Crystal  Space group  Case  Method  Result
Y3AlN  Pm-3m  +0.8% biaxial strain in the (111) plane  GGA-PBEsol  ρ<sub>0λ</sub> along c 22.43 10⁻¹⁶ Ω m²; ΔE vs. the undeformed cell 1.723 meV atom⁻¹; average in-plane normal stress (+ tensile, − compressive) 1.604 GPa
hexagonal dimolybdenum nitride  P6<sub>3</sub>/mmc, #194  -  GGA-PBEsol  ρ<sub>0λ</sub> along c 5.702 10⁻¹⁶ Ω m²
tetragonal PtCoSi<sub>4</sub>  P4/mmm, #123  external pressure of 12 GPa  r2SCAN meta-GGA  ρ<sub>0λ</sub> along c 15.27 10⁻¹⁶ Ω m²
tetragonal RhSrGe<sub>3</sub>  I4mm, #107  -  r2SCAN meta-GGA  ρ<sub>0λ</sub> along c 14.74 10⁻¹⁶ Ω m²
tetragonal Sn<sub>2</sub>Ir  I4/mcm, #140  -  r2SCAN meta-GGA  ρ<sub>0λ</sub> along c 23.47 10⁻¹⁶ Ω m²
tetragonal GaAg<sub>3</sub>Ca  I4mm, #107  -  GGA-PBEsol  ρ<sub>0λ</sub> along c 11.77 10⁻¹⁶ Ω m²
SrPtZnAl2  I4mm  -  r2SCAN meta-GGA  ρ<sub>0λ</sub> along c 17.85 10⁻¹⁶ Ω m²
tetragonal In<sub>2</sub>Zn  I4/mcm, #140  in the unit cell of AgIn<sub>2</sub>  GGA-PBEsol  ρ<sub>0λ</sub> along c 8.442 10⁻¹⁶ Ω m²